| crystal | method | remark | result |
|---|---|---|---|
| a-Ga₂₉Sb₁₈Se₂₉S₂₄ (at.%) | r²SCAN+rVV10 | a learned potential made the glass; this method failed its lab check; its conductivities tend to be low | κ_AF(600 K) 0.210 W/m·K |
| a-Ge₂₅Te₁₂Se₆₃ (at.%) | r²SCAN+rVV10 | a learned potential made the glass; this method failed its lab check; its conductivities tend to be low | κ_AF(100 K) 0.121 W/m·K; κ_AF(150 K) 0.128 W/m·K; κ_AF(200 K) 0.132 W/m·K; κ_AF(250 K) 0.134 W/m·K; κ_AF(400 K) 0.136 W/m·K; κ_AF(500 K) 0.136 W/m·K |